DFT results

zircon-type hafnium orthosilicate, Va$_{\mathrm{Si}}$-Ti$_{\mathrm{Hf}}$, charge state -3, total spin 1/2, point group approx. Cs
functional: DD-PBE0 on HSE06 geometries
total spin-up minus spin-down population of the Hf atoms: -0.01 electrons
total spin-up minus spin-down population of the O atoms: 1.00 electrons
total spin-up minus spin-down population of the Si atoms: 0.01 electrons
total spin-up minus spin-down population of the Ti atoms: 0.00 electrons

monoclinic hafnium dioxide, Sn$_{\mathrm{Hf}}$-S$_{\mathrm{O}}$, q = +1, S = 1/2, 3-fold coordinated O site with a mean Hf–O distance of 2.08 Å, approximate C1 symmetry
functional: r²SCAN on HSE06 geometries
remark: this charge is never the stable one
total spin-up minus spin-down population of the Hf atoms: 0.02 electrons
total spin-up minus spin-down population of the O atoms: 0.51 electrons
total spin-up minus spin-down population of the S atoms: 0.47 electrons
total spin-up minus spin-down population of the Sn atoms: 0.00 electrons

HfZrO4 [Pc], N on O's site next to N on O's site, polar orthorhombic phase, Hf and Zr in alternate (001) planes, charge -1, spin 1/2, on the O site with 2 Hf and 1 Zr at a mean 2.11 Å and the O site with 2 Hf and 2 Zr at a mean 2.19 Å, about C1 symmetry
functional: r²SCAN on HSE06 geometries
remark: this charge is never the stable one
total spin-up minus spin-down population of the Hf atoms: -0.01 electrons
total spin-up minus spin-down population of the N atoms: 0.87 electrons
total spin-up minus spin-down population of the O atoms: 0.15 electrons
total spin-up minus spin-down population of the Zr atoms: -0.01 electrons